Calculated properties

compound & space group & system & functional & surface energy [J/m2] \\
\hline
ε-tantalum(III) nitride(10$\bar{1}$0) surface & #189 & 7.5 Å thick film & PET-MAD-S 1.6 (machine-learned potential) & 2.87 \\
B2 AlPd(110) surface & #221 & 8.6 Å thick film & MEAM (force field) & 1.46 \\